r2SCAN+rVV10 gives C₁₆H₁₀O₁₀Zn₂ (space group P1̄) an electron band mass of 8.50 mₑ.

r2SCAN+rVV10 predicts that Rb₃Ce₂HoS₆ (space group C2/m) has an electron band mass of 1.10 mₑ.

r2SCAN+rVV10 shifted to the HSE06 gap gives C₇H₇ClN₂ (space group Cc) a refractive index in the long-wavelength limit of 1.81, an electronic part of the relative permittivity (εel) of 3.26, a refractive index n (λ = 589 nm) of 1.85, a Δn (long-wavelength limit) of 0.379, a birefringence value (Δn) at λ = 589 nm of 0.425 and an Abbe's number of 23.

DFT (r2SCAN) gives FeCo₁₅Ni₄ (space group P4/mmm) an E_f of 0.0 eV/atom.

DFT (r2SCAN) gives Ce2YRu2 (space group C2/c) a 4d orbital population per Ru atom (occupied states) of 7.2 and a ruthenium 4d band centre (filled states only, Fermi level at zero) of -2.56 eV.

DFT (r2SCAN) gives ScInS₂ (space group R3̄m) an average Bader volume per Sc atom of 10.2 Å^3, an average Bader volume per In atom of 25.9 Å^3 and an average Bader volume per S atom of 27.3 Å^3.

r2SCAN+rVV10 gives Rb₂Tl₂PbBr₆ (space group C2/m) a hole effective mass at 2° from [101] of 0.66 mₑ, a hole effective mass along [010] of 2.0 mₑ and a hole effective mass at 4° from [101̄] of 10 mₑ.

DFT (r2SCAN) gives ScZr₅Al₃ (space group P6₃/mcm) a V/N of 21 Å³ per atom.

DFT (r2SCAN) predicts that ScZrCu4Ga2 (space group P-6m2) has a main component Vzz of the EFG tensor at Sc of -0.57 ×10²¹ V/m², a (Vxx − Vyy)/Vzz at the Sc site of 0.00, a Sc NQCC (absolute value) of 3.03 MHz, a Sc NQR frequency ν_NQR (highest line) of 0.648 MHz, a main component Vzz of the EFG tensor at Zr of -2.85 ×10²¹ V/m² and a (Vxx − Vyy)/Vzz at the Zr site of 0.00.

DFT (r2SCAN) predicts that SrNi₉P₅ (space group P6₃/mmc) has a C11 of 272 GPa, a C12 of 107 GPa, a C13 of 138 GPa, a C33 of 239 GPa and a C44 of 73.4 GPa.

DFT (r2SCAN) predicts that SrNi₃ (space group R3̄m) has a d ln M/d ln V of 8.82 and a K of 71.3 GPa.

r2SCAN+rVV10 gives K₅BaNbP₄ (space group Cc) an E_f of -0.8 eV/atom.

r2SCAN+rVV10 gives C₂Br₂F₄ (space group P2₁/c) a V/N of 17 Å³ per atom.

r2SCAN+rVV10 gives RbBa2PaS5 (space group Immm) a V/N of 32 Å³ per atom.

DFT (r2SCAN) gives MgHfZn₄ (space group P6/mmm) a theoretical E_gap of 0.0 eV.

DFT (r2SCAN) predicts that V4C (space group I41/amd) has a ρλ figure of merit along the worst transport axis of 35.3 ×10⁻¹⁶ Ω m².